formula	symmetry	case	theory	remark	result
Si	Fd-3m	Te substituting for Si at the 30° Shockley partial, Burgers vector 1/6⟨112⟩, line along ⟨110⟩, glide plane (111), core structure: glide set, with its core atoms paired along the line, one defect per 15.4 Å of line	HSE06 on r²SCAN geometries	not checked against measurements	thermodynamically stable defect charge state at the core, midgap Fermi level 1 e; stable q (bulk site, EF − EV = Eg/2) 2 e; core-site defect level (+2/+1) above bulk Ev 0.44 eV; core-site defect level (+1/0) above bulk Ev 0.62 eV; +2/+1 charge-state transition energy in the bulk crystal, away from the dislocation, referenced to the bulk valence band edge 0.76 eV; +1/0 charge-state transition energy in the bulk crystal, away from the dislocation, referenced to the bulk valence band edge 1.03 eV
NH2/NH-terminated amorphous Si3N4 (4.3 NH2/nm², 4.3 NH/nm²)	-	reaction Ru(tmm)(CO)3 → Ru(tmm)(CO)2* + CO (Ru(tmm)(CO)3 = tricarbonyl(trimethylenemethane)ruthenium) at a full inhibitor layer of butanal (bound by butanal → C4H8O*; 0.9 per nm²), 1.16 nm² slab cell, gas phase at 10 Pa	transition-state theory on rev-vdW-DF2//r²SCAN+rVV10	not checked against measurements; an unconfirmed saddle; its edge-sharing tetrahedra may be unusually reactive; one patch of a glass that a learned potential made; the slab has a lower form; with estimated vibrations	Arrhenius activation energy of the reaction from the adsorbed state at 250 °C 1.62 eV; log10 of the rate constant from the adsorbed state in s⁻¹ at 250 °C -2.1; log10 of the reverse rate constant in s⁻¹ at 250 °C 3.8; log10 of the reaction probability per surface collision at 250 °C -14.7
a single Cu adatom at a B step (with a triangular microfacet) of Ir(111)	-	-	PBEsol	the same calculation in r2SCAN+rVV10 missed its lab check on metal adatoms	ΔE_ads at the bottom of the step, from the free atom (negative for exothermic adsorption) -4.296 eV
CuAl2	I4/mcm	C-H pair (interstitial C and interstitial H), θ phase structure, 96-site supercell	r2SCAN	-	C–H separation in the most stable configuration found 2.95 Å
adsorbate-free Ru (0001) facet	-	Al atom (bonded to 3 C, and to 3 Ru of the surface) of intact adsorbed AlMe3, adsorption density 0.99 nm⁻²	RPBE ΔSCF on r²SCAN+rVV10 geometries	not checked against measurements; at best metastable, as a reacted form is lower	core-level Al 2p3/2 binding-energy shift (relative to Al bonded to 3 C in gaseous AlMe3, after adding the adsorbate-free surface's work function) -1.78 eV
OH-covered amorphous InGaZnO4 (6.9 nm⁻²)	-	etch step *Ga + *OH + HBr(g) → *Ga-Br + H2O(g) (HBr turning OH into H2O, with its Br going to Ga), 1.16 nm² slab cell	HSE06-D3(BJ)//r²SCAN+rVV10	not checked against measurements; one patch of a glass that a learned potential made; the surface is metastable, as it has a lower form	binding energy of the reactant on the surface before reaction (negative if bound) -0.50 eV; reaction energy ΔE = E(separated products) − E(separated reactants) -1.04 eV; energy of the adsorbed product state with respect to the separated reactants -1.71 eV; energy of the desorbed gaseous product relative to its adsorbed state 0.67 eV
the reaction TiH(N(CH3)2)2Cl* + H* → Ti(N(CH3)2)2Cl* + H2* on Al-terminated γ-TiAl(110)	-	-	rev-vdW-DF2	this method missed its lab check; the saddle is only one stage's, and another may be higher; DFT didn't follow the whole path	ETS − EIS, with the reactants adsorbed separately as the initial state 1.37 eV
the aqueous cleavage of the Si-N bond of Si(OSiH3)2(NH2)-NHSiH3 (a cluster model of silicon oxynitride) by HF	-	3 further explicit waters, etchant at 1 mol/L, associative path	ωB97M-V/SMD//B3LYP-D4	this method missed its lab check; the change with temperature is unreliable; probably overstates the barrier, as another protonated group would leave first; ωB97M-V's Si-N barriers are far below those from measured etch rates	Gibbs free energy barrier at 80 °C (largest rise from the reactants or any preceding minimum) 58.2 kJ mol⁻¹; log10 of the Eyring rate constant per bond (s⁻¹) at 80 °C and 1 M etchant 4.3
wz-AlN with a cation-site Y concentration of 16.7%	-	(0001) film with εxx = εyy = -2% in the film plane, one Al40Y8N48 SQS supercell, all dipoles reversed together via the layered hexagonal structure	r2SCAN	the same calculation in r2SCAN+rVV10 missed its lab check; real films switch at far lower fields	Ec,int from the path's maximum slope, forward direction 43.9 MV/cm; theoretical intrinsic coercivity from the steepest slope of the polarization-reversal path, backward 43.2 MV/cm
RuCl2(CO)3 on CsCl-type RuSi(110) terminated by both Ru and Si	-	-	detailed balance with unit sticking on RPBE//rev-vdW-DF2	the same calculation in rev-vdW-DF2 missed its lab check on binding energies	lg(k_des/s⁻¹) at T = 200 °C 6.4; lg(k_des/s⁻¹) at T = 300 °C 8.4; lg(k_des/s⁻¹) at T = 400 °C 9.9
interstitial H near the interface of SiO2 on the polar faces of GaN	-	GaN side of interface 2, 2.2 Å in, N face (000-1) against SiO2, bonds to 1 N when q = +1, to 3 Ga when q = -1	HISS	one site in one model; shallow levels aren't counted	thermodynamically stable charge state for EF at the GaN valence band maximum 1 e; q (EF at GaN CBM) -1 e
clean monoclinic HfO2(-111)	-	ordered monolayer of the phosphonic acid C11H25O3P (R-PO(OH)2 → RPO3H* + H*, R = undecyl, H* on a surface anion), molecular coverage 2.29 nm⁻², 1 per periodic cell	BEEF-vdW on rev-vdW-DF2 geometries	not checked against measurements; protons moved, so the layer isn't quite the equation's product	reaction energy per molecule relative to the uncoated surface and gas-phase molecules (negative = favorable) -3.62 eV
GaP	-	Ru_{i} center, using elemental reference phases for the atomic chemical potentials	rev-vdW-DF2 with HSE06 band edges	a lower state may be missing; not checked against measurements	ΔHf (EF = E_VBM + Eg/2) 3.31 eV; most stable charge state with the Fermi level at midgap 0.00 e
amorphous In-Ga-Zn oxide (In:Ga:Zn = 2:2:1)	-	O atom (neighbours Ga at 1.85 Å (which has 4 O), Ga at 1.96 Å (5 O), In at 2.09 Å (6 O)), defect-free, quenched sample 6	LAK ΔSCF on r²SCAN geometries	not checked against measurements; a learned potential made the glass	O 1s core-level binding energy shift relative to the O average in the defect-free film -0.06 eV
(Bi, H) co-doped rutile TiO2 (1 Ti-site Bi and 1 interstitial H in 8 f.u.)	-	lowest-energy config. found, stress = 0, SG P1, ideal rutile axes, a ≤ b	r²SCAN+rVV10	not checked against measurements; undoped rutile TiO2 comes out much too soft; includes local shifts around the defects	avg. Ti polar shift ∥ a 0.085 Å; average Ti polar off-centering along b 0.059 Å; average Ti polar off-centering along c 0.006 Å
bare (0001) face of cobalt	-	MoO2Cl2 adsorbed on a full inhibitor layer of acetylacetone (enol) (bound by Hacac → C5H7O2* + ½ H2; 2.7 per nm²), less one molecule per cell,, 1.47 nm² slab cell, gas phase at 10 Pa	transition-state theory on r²SCAN+rVV10	not checked against measurements; with estimated vibrations	log10 of the equilibrium fractional coverage of the molecular (non-dissociated) precursor state at 400 °C, ignoring its reactions 0.0
vacant O site near the boundary between non-crystalline Al2O3 and non-crystalline InGa3Zn2O8	-	distance to interface 2 = 1.9 Å, in a-Al2O3, Al coordination number 2, EF − E_VBM(a-InGa3Zn2O8) = 0, μ from the O2 molecule	HISS	one site in one model; not converged with the cell's size; not checked against measurements	ΔEf, charge state 0 6.05 eV
NiSi	Pnma	freestanding 0.67-nm-thick (010)-oriented thin film, 4-atomic-layer slab, ordered F adsorption on the top side at a coverage of 3.5 × 10¹⁴ atoms/cm², conduction along [100] at 300 K	RPBE on rescaled r²SCAN geometries	not checked against measurements	ballistic conductance per unit width 4.63 G₀/nm; ballistic conductance normalised to cross-sectional area 0.529 ×10¹⁵ S/m²; ballistic G/A as a fraction of the bulk value 0.830; σ/σ_bulk (same constant τ) 0.487; fraction of the adsorbate-free film's ballistic conductance along the same lattice direction 0.811
Al2O3 on In3GaZn2O8 (both amorphous)	-	In atom (bonded to 6 O at 2.12 to 2.28 Å; 6.6 Å into the amorphous In3GaZn2O8 from the interface) in a stack	PBEsol ΔSCF on HSE06 geometries	atoms' shifts narrowly missed their lab check; one small model of the interface	ΔBE(In 3d) vs. the amorphous In3GaZn2O8 interior mean -0.31 eV; In 3d binding-energy shift in the initial-state approximation, referenced to the mean line inside the amorphous In3GaZn2O8 layer -0.33 eV; total minus initial-state In 3d core-level shift (both relative to the mean line inside the amorphous In3GaZn2O8) 0.02 eV
[Ru(C2O4)(H2O)4]⁺(aq) = [Ru(C2O4)(OH)(H2O)3](aq) + H⁺(aq)	-	ligand, in any protonation state: oxalate	r²SCAN-D4/SMD//B3LYP-D4 with 12 explicit outer waters	the same calculation in ωB97M-V/SMD missed its lab check; the method's mean absolute error on like measurements is 2.6 log units	pK_a at 25 °C 2.8
rutile SnO2	P42/mnm	As on O's site	r2SCAN	-	closest arsenic–tin distance, charge state 0 2.37 Å; displacement of As from the lattice site in charge state 0 0.60 Å
amorphous In-Ga-O (In:Ga = 1:5) containing one interstitial O2 molecule	-	next to a void, where at charge 0 it settles as triplet-state O2, both O atoms lacking metal bonds, Fermi level at the bottom of the conduction band, O2 gas as the reference state	HSE06 (relaxed in HSE06)	a learned potential made the glass; not checked against measurements, and a related check on crystals missed; without dispersion; one site in one model	ΔEf (charge 0) 1.15 eV; ΔEf (charge -1) 0.25 eV; ΔEf (charge -2) -0.36 eV
Ti(NH)I* → Ti(HI)N* on N/Ti-terminated TiN(100)	-	-	optB88-vdW//rev-vdW-DF2	the same calculation in rev-vdW-DF2 missed its lab check	intrinsic activation energy of the surface step, from the adsorbed reactant 3.06 eV
non-crystalline In–Ga–Zn oxide with [In]:[Ga]:[Zn] = 5:1:6	-	O atom (bonded to 1 In and 3 Zn at 1.91 to 2.19 Å), pristine, quenched model 1	HSE06 on r²SCAN geometries	such values missed their lab check; a learned potential made the glass	electric quadrupole coupling constant C_Q of the O-17 nucleus 1.48 MHz